At the BEEF-vdW on rev-vdW-DF2 geometries level, an ordered monolayer of the thiol C4H10S (R-SH → RS* + ½ H2, R = butyl) on clean nickel (111) surface (3.85 molecules per nm², 1 per cell) (remark: this kind of calculation missed its lab check; such changes were mostly too negative) shows a change in work function on coating of -1.74 eV.
At the optB88-vdW on rev-vdW-DF2 geometries level, an ordered monolayer of the carboxylic acid C12H24O2 (R-COOH → RCOO* + ½ H2, R = undecyl) on bare Cu(111) (3.64 molecules per nm², 1 per cell) (remark: this kind of calculation missed its lab check; such changes were mostly too negative; noisy by about 0.05 eV) shows a change in work function on coating of -0.81 eV.
At the rev-vdW-DF2 level, an ordered monolayer of the phosphonic acid C11H25O3P (R-PO(OH)2 → RPO3H* + ½ H2, R = undecyl) on bare W(110) (4.72 molecules per nm², 1 per cell) (remark: this kind of calculation missed its lab check; such changes were mostly too negative) shows a change in work function on coating of -3.08 eV.
At the rev-vdW-DF2 level, an ordered monolayer of the sulfonic acid C10H5F17O3S (R-SO3H → RSO3* + H*, R = 1H,1H,2H,2H-perfluorodecyl, H* on a surface anion) on bare (111) surface of Cu2O (3.23 molecules per nm², 1 per cell) (remark: this kind of calculation missed its lab check; such changes were mostly too negative; a non-stoichiometric surface may be more stable; includes a rearrangement of the surface) shows a change in work function on coating (the step in the vacuum level, with no band bending) of 0.42 eV.
According to optB88-vdW on rev-vdW-DF2 geometries, an ordered monolayer of the alcohol C12H26O (R-OH → RO* + H*, R = dodecyl, H* on a surface anion) on pristine (101) face of TiO2 in the anatase structure (5.17 molecules per nm², 2 per cell) (remark: this kind of calculation missed its lab check; such changes were mostly too negative; protons moved, so the layer isn't quite the equation's product) has a change in work function on coating (the step in the vacuum level, with no band bending) of -1.82 eV.
At the r2SCAN+rVV10 on rev-vdW-DF2 geometries level, an ordered monolayer of the phosphonic acid C8H19O3P (R-PO(OH)2 → RPO3H* + ½ H2, R = octyl) on clean silver (111) surface (3.97 molecules per nm², 2 per cell) (remark: this kind of calculation missed its lab check; such changes were mostly too negative) shows a change in work function on coating of -0.50 eV.
At the BEEF-vdW on rev-vdW-DF2 geometries level, an ordered monolayer of the phosphonic acid C4H11O3P (R-PO(OH)2 → RPO3* + H2, R = butyl) on clean ruthenium (0001) surface (3.97 molecules per nm², 1 per cell) (remark: this kind of calculation missed its lab check; such changes were mostly too negative) shows a change in work function on coating of -0.94 eV.
According to BEEF-vdW on rev-vdW-DF2 geometries, an ordered monolayer of the alcohol C8H18O (R-OH → RO* + H*, R = octyl, H* on a surface anion) on pristine m-HfO2(001) (2.53 molecules per nm², 2 per cell) (remark: this kind of calculation missed its lab check; such changes were mostly too negative) has a change in work function on coating (the step in the vacuum level, with no band bending) of -0.99 eV.